Simulation summary

According to r2SCAN, Hg3Sb2OF6 (C2) has a total magnetic moment per atom of 0.00 μB/atom.

According to r2SCAN+rVV10, TaTlP2 (I4/mcm) has a total magnetic moment per atom of 0.00 μB/atom.

According to r2SCAN, Dy$_{3}$GaS$_{6}$ (Cmc2$_{1}$) (remark: 4f moments left out) has a total magnetic moment per atom of 0.00 μB/atom.

At the r2SCAN+rVV10 level, ClMoNbO$_{5}$ (Cm) shows a total magnetic moment per atom of 0.00 μB/atom.

According to r2SCAN, Y2Be3Si9O24 (P6/m) has a total magnetic moment per atom of 0.00 μB/atom.

At the r2SCAN level, LaIrAlSi (Cmcm) shows a total magnetic moment per atom of 0.00 μB/atom.

At the r2SCAN+rVV10 level, SbZr (Cmcm) (remark: the magnetic order is undecided) shows a total magnetic moment per atom of 0.04 μB/atom.

At the r2SCAN level, LiN$_{4}$V$_{3}$ (Cmmm) shows a total magnetic moment per atom of 0.04 μB/atom.

According to r2SCAN+rVV10, K$_{2}$S$_{3}$Ti (Imm2) has a total magnetic moment per atom of 0.00 μB/atom.

At the r2SCAN level, P$_{3}$SSn$_{4}$ (Pm-3m) shows a total magnetic moment per atom of 0.00 μB/atom.

According to r2SCAN+rVV10, BrF$_{3}$SnSr (P4/nmm) has a total magnetic moment per atom of 0.00 μB/atom.

According to r2SCAN, NaS$_{2}$Ta (P6$_{3}$mc) has a total magnetic moment per atom of 0.00 μB/atom.

At the r2SCAN+U level, NaCo2AuO4 (P-3m1) shows a total magnetic moment per atom of 0.00 μB/atom.

According to PBEsol, MoP$_{2}$V (P-6m2) has a total magnetic moment per atom of 0.00 μB/atom.

According to r2SCAN, Mg5CuHg3 (P63/mcm) has a total magnetic moment per atom of 0.00 μB/atom.

According to r2SCAN+rVV10, BrCl$_{2}$ (Cmce) has a total magnetic moment per atom of 0.00 μB/atom.

At the r2SCAN level, LaNbO$_{6}$Sr$_{2}$ (P2$_{1}$) shows a total magnetic moment per atom of 0.00 μB/atom.

At the r2SCAN+rVV10 level, ordered K$_{0.5}$Na$_{0.5}$MgH$_{3}$ (Fm-3m) shows a total magnetic moment per atom of 0.00 μB/atom.

At the PBE0 level, CaCl$_{2}$F$_{8}$ (P4/mcc) shows a total magnetic moment per atom of 0.00 μB/atom.

According to r2SCAN+rVV10, Li$_{4}$Si$_{3}$Zn$_{5}$ (Pmm2) has a total magnetic moment per atom of 0.00 μB/atom.

According to PBE, TiW2Re (Fm-3m) has a total magnetic moment per atom of 0.00 μB/atom.

At the r2SCAN+rVV10 level, orthorhombic Sr2Si (Pnma) shows a total magnetic moment per atom of 0.00 μB/atom.

According to PBE, AsAuBiLiSr (P4/nmm) has a total magnetic moment per atom of 0.00 μB/atom.

At the r2SCAN level, C$_{5}$Hf$_{3}$HoTa (R3m) (remark: 4f moments left out) shows a total magnetic moment per atom of 0.00 μB/atom.

According to PBEsol, ReZn (P-6m2) has a total magnetic moment per atom of 0.00 μB/atom.

According to r2SCAN+rVV10, BaNiTe$_{2}$ (P4/nmm) has a total magnetic moment per atom of 0.07 μB/atom.

At the PBEsol level, MgNZr$_{3}$ (Pm-3m) shows a total magnetic moment per atom of 0.00 μB/atom.

At the r2SCAN level, MoSb$_{2}$Ti$_{3}$Zr$_{3}$ (P-62m) (remark: the magnetic order is undecided) shows a total magnetic moment per atom of 0.00 μB/atom.

At the r2SCAN+rVV10 level, Ba$_{4}$Cl$_{6}$O (P6$_{3}$mc) shows a total magnetic moment per atom of 0.00 μB/atom.

According to r2SCAN+rVV10, trirutile Al$_{2}$O$_{6}$Te has a total magnetic moment per atom of 0.00 μB/atom.

At the r2SCAN+rVV10 level, AuCsSe$_{2}$ (P4/mbm) shows a total magnetic moment per atom of 0.00 μB/atom.

At the r2SCAN level, BeCu$_{3}$Li$_{2}$ (P4/mmm) shows a total magnetic moment per atom of 0.00 μB/atom.